DFT results

We ran r2SCAN+rVV10 on Sc3TlN2 (space group No. 194) and found that its net magnetic moment μ is 0.00 μ_B/atom. We ran optB86b-vdW on GdTe3 (space group No. 63) (remark: the magnetic order is undecided) and found that its net magnetic moment μ is 0.00 μ_B/atom. When ZrGeTe (space group No. 129) is calculated with r2SCAN+D4, the net magnetic moment μ is 0.00 μ_B/atom. We ran HSE06 on yttrium scandium gallium garnet (Ga3Sc2Y3O12) and found that its net magnetic moment μ is 0.00 μ_B/atom. We ran HSE06 on La4SrBaO8 (space group No. 26) and found that its net magnetic moment μ is 0.00 μ_B/atom. We ran r2SCAN+rVV10 on Cd3TeSe2 (space group Cmc21) and found that its net magnetic moment μ is 0.00 μ_B/atom. When Cd3AuK (space group No. 63) is calculated with r2SCAN, the net magnetic moment μ is 0.00 μ_B/atom. When CuYOSe (space group No. 129) is calculated with PBE0, the net magnetic moment μ is 0.00 μ_B/atom. We ran r2SCAN on NaCeFe4As4 (space group Cmmm) and found that its net magnetic moment μ is 0.00 μ_B/atom. When AuNiHf (space group No. 62) is calculated with r2SCAN, the net magnetic moment μ is 0.00 μ_B/atom. We ran r2SCAN on MoNb2O8 (space group No. 1) and found that its net magnetic moment μ is 0.00 μ_B/atom. We ran r2SCAN+rVV10 on Y6SbSe4 (space group No. 63) and found that its net magnetic moment μ is 0.00 μ_B/atom. We ran r2SCAN+rVV10 on Cu3Ga3Te4Se2 (space group C2) and found that its net magnetic moment μ is 0.00 μ_B/atom. We ran r2SCAN on Al6TaHf (space group No. 123) and found that its net magnetic moment μ is 0.00 μ_B/atom. When spinel Sn3N4 (space group No. 227) is calculated with r2SCAN, the net magnetic moment μ is 0.00 μ_B/atom. When Ba4SbAsO (space group No. 107) is calculated with r2SCAN+rVV10, the net magnetic moment μ is 0.00 μ_B/atom.